Crystal  Space group  System  Method  Theoretical electronic band gap [eV]
lithium niobite (NbLiO₂)  -  -  MN12-SX  2.57
monoclinic Zn₂YSi₂  #12  lattice fixed to that of YAl₂Si₂  HSE06 hybrid DFT  0.00